Simulation summary

[rev-vdW-DF2] CaLiP in P63/mmc: incompressibility = 53 GPa
[r2SCAN] BaEuRu2Ir2Ge4 in No. 21: incompressibility = 90 GPa
[PBEsol] Na2SnZrSeS3 in No. 6: incompressibility = 43 GPa
[PBEsol] Pb2Si3Ge3 in Cm: incompressibility = 57 GPa
[MACE-MPA-0 (machine-learned potential)] SnGeMnTe4 in No. 8: incompressibility = 31 GPa
[PBEsol] Cd4HgZnS6 in No. 156: incompressibility = 63 GPa
[MACE-MPA-0 (machine-learned potential)] Ba2Nb2Se2OF2 in No. 139: incompressibility = 80 GPa
[PET-MAD-S 1.6 (machine-learned potential)] Mg3Zn3S2Te2Se2 in No. 8: incompressibility = 50 GPa